Simulation summary

Crystal  Space group  System  Method  Result
orthorhombic ordered Mg0.5Zn0.5O  Pmn21  -0.8% biaxial strain in the (001) plane  optPBE-vdW  strain energy per atom 0.730 meV/atom; avg. in-plane stress (+ = tension) -1.070 GPa
Ga3Al2AsP4  Imm2  -  HSE06  formation enthalpy -0.6 eV/atom